Simulation summary

r2SCAN predicts that Bi3LaO8 in Cm (ε_biax = +4.5% in the (100) plane) has a volume of 16 Å³/atom.
PET-OMAD-S (machine-learned potential) predicts that zinc-blende BeS in F-43m has a volume of 14 Å³/atom.